Simulation summary

gas-phase reaction SiH3OCH(CH3)2 → SiHOCH(CH3)2 + H2 by r2SCAN+rVV10//PBE0-D3(BJ) (remark: the same calculation in ωB97M-V missed its lab check on main-group barriers) => enthalpy of activation at 298 K for a single step 244.1 kJ mol⁻¹
ordered Ga0.125Al0.875N (Cm), C on the N site, an ordered alloy, on the 2a site with 3 Al + 1 Ga neighbours at a mean 1.91 Å by HSE06 (remark: this charge state isn't settled) => nearest-neighbour distance dNN of C (neighbour: Al), charge -1 1.89 Å, distance of the C atom from the lattice site, charge -1 0.02 Å
oxygen vacancy in amorphous In–Ga–O (In:Ga = 1:5), 180-atom sample no. 8 by HSE06 (remark: a learned potential made the glass; not checked against measurements) => long-range diffusion barrier relative to the most stable site, q = +2 1.58 eV
tetragonal (P42/nmc) ZrO2 with uncompensated vacancies on 3.12% of the O sites, clamped to the polar phase's (001) plane at 0% biaxial strain, in its own lowest orientation, Zr32O62 cell by LDA (remark: not checked against measurements) => smallest of the three pseudocubic lattice parameters 5.011 Å, second-longest pseudocubic lattice parameter 5.017 Å, longest cell edge in the pseudocubic setting 5.212 Å
the gas-phase dissociation GaCl3(py) → GaCl2(py) + Cl, py: pyridine by ωB97M-V//ωB97X-D3(BJ) (remark: not checked against measurements) => energy required to break the bond at T = 0 K 4.50 eV
NiSi(010) slab with one F atom substituted at the Ni site 1.6 Å below its Ni/Si-terminated surface, axes b < a < c, F relaxes off the site by rev-vdW-DF2 (remark: this method missed its lab check on pure metals; metastable, as the impurity lies over 1 eV lower away from the site) => substitutional defect formation energy E_f (F source: gaseous HF − ½ H2, Ni sink: ferromagnetic solid Ni) 3.28 eV, energy of segregation from the corresponding site 5.0 Å deep to this site (negative if favorable) 0.09 eV
clean amorphous Al2O3 surface, ligand transfer O* + SF4 → O-SF3* + F*, which hands F to a top Al atom (originally bonded to 3 O), 1.11 nm² cell by rev-vdW-DF2//r2SCAN+rVV10 (remark: not checked against measurements; a ligand has nearly transferred in the adsorbed state; one patch of a glass that a learned potential made) => ΔE_ads before reaction (negative if bound) -1.09 eV
low-density amorphous InGaZnO4 (5.24 g/cm³), H atom (of a hydroxyl; nearest O at 0.981 and 1.69 Å; its O has Ga at 2.02 Å (which has 5 O), In at 2.06 Å (5 O)) at interstitial H (charge +1; as a hydroxyl; nearest metals Ga at 2.5 Å, Ga at 2.6 Å, Zn at 2.6 Å, In at 2.7 Å and Ga at 2.9 Å) by HSE06 on r2SCAN geometries (remark: such values missed their lab check, which had only other elements; a learned potential made the glass) => NQCC C_Q for ²H 0.234 MHz, quadrupolar asymmetry 0.09